DFT results

When the N_{O}–Mg_{Zr} complex in monoclinic ZrO2 (P21/c) (charge 0, spin 1/2, on the O site with 3 Zr at a mean 2.09 Å, about C1 symmetry, nucleus: Zr with 7 O at 2.06 to 2.28 Å, 3.02 Å from the atom with the most spin) is calculated with DD-PBE0 on HSE06 geometries, the quadrupole coupling eQVzz/h of ⁹¹Zr is 34.3 MHz and the net spin on the atom (in its Voronoi cell) is 0.009 electrons.

We ran PBEsol on HSE06 geometries on the Si_{Hf}–F_{O} complex in ordered Hf0.5Zr0.5O2 (Pc) (polar orthorhombic phase, Hf and Zr in alternate (001) planes, charge 0, spin 1/2, on the O site with 2 Hf and 1 Zr at a mean 2.11 Å, about C1 symmetry, nucleus: Zr with 7 O at 2.10 to 2.29 Å, 3.3 Å from the atom with the most spin) (remark: this charge is never the stable one) and found that its quadrupole coupling eQVzz/h of ⁹¹Zr is 18.3 MHz and its net spin on the atom (in its Voronoi cell) is 0.011 electrons.

We ran PBEsol on HSE06 geometries on Zr on La's site next to a vacancy of O in hexagonal La2O3 (P-3m1) (charge -2, spin 3/2, on the O site with 4 La at a mean 2.39 Å, about C3v symmetry, nucleus: Zr with 3 O at 2.06 Å, part of the defect, 3.42 Å from the atom with the most spin) (remark: not checked against measurements) and found that its quadrupole coupling eQVzz/h of ⁹¹Zr is -78.7 MHz.

When the Zr_{Al}–Ca_{Al} complex in α-Al2O3 (charge -1, spin 1/2, about C3 symmetry, nucleus: Zr with 6 O at 2.07 to 2.14 Å, part of the defect and with the most spin) is calculated with DD-PBE0 on HSE06 geometries (remark: not checked against measurements), the quadrupole coupling eQVzz/h of ⁹¹Zr is 9.42 MHz.

When V_{Si} in zircon-type ZrSiO4 (charge 0, spin 1, about C1 symmetry, nucleus: Zr with 8 O at 1.97 to 2.37 Å, 4.27 Å from the atom with the most spin) is calculated with PBEsol on HSE06 geometries (remark: a lower, rearranged state exists; the state is in doubt), the quadrupole coupling eQVzz/h of ⁹¹Zr is -44.1 MHz and the net spin on the atom (in its Voronoi cell) is 0.005 electrons.

When the Zr_{Si}–Ga_{Si} complex in alpha-quartz SiO2 (P3221) (charge 0, spin 1/2, about C1 symmetry, nucleus: Zr with 4 O at 1.90 to 2.05 Å, part of the defect, 2.05 Å from the atom with the most spin) is calculated with DD-PBE0 on HSE06 geometries (remark: HSE06, which gave the structure, may spread the hole too far), the quadrupole coupling eQVzz/h of ⁹¹Zr is 23.2 MHz and the net spin on the atom (in its Voronoi cell) is -0.005 electrons.

When the V_{O}–Zr_{Hf} complex in ferroelectric orthorhombic HfO2 (charge +1, spin 1/2, on the O site with 3 Hf at a mean 2.10 Å, about C1 symmetry, nucleus: Zr with 6 O at 2.11 to 2.21 Å, part of the defect and with the most spin) is calculated with PBEsol on HSE06 geometries (remark: the electron may be partly the host's own), the quadrupole coupling eQVzz/h of ⁹¹Zr is -56.7 MHz and the net spin on the atom (in its Voronoi cell) is 0.263 electrons.